First-principles data

Zr2SnSiO8 (I-4m2), (100) face, 10.2 Å thick by HSE06@PBE => ionization potential 8.12 eV
ZnHgSTe (P3m1), (11-20) face, 4.3 Å thick by PBE => ionization potential 5.75 eV
tungsten trisulfide (WS3) (P4/ncc), two-dimensional crystal, 3-layer stack by PBE+D3(BJ) => ionization potential 5.83 eV
AlGaCl6, two-dimensional crystal by r2SCAN => ionization potential 8.30 eV
TiCoBi (F-43m), (110) face, 6.3 Å thick by LAK => ionization potential 4.20 eV
TlNaF2 (R-3m), (11-20) face, 7.0 Å thick by HSE06@PBE => ionization potential 6.15 eV
BiSbSeTe2 (C2/m), two-dimensional crystal, 2-layer stack by HSE06@PBE => ionization potential 4.97 eV
α-quartz silica, (0001) face, 7.3 Å thick by PBE0@PBE => ionization potential 10.28 eV [measured: SiO2 (amorphous): ionisation energy = 9.4 eV]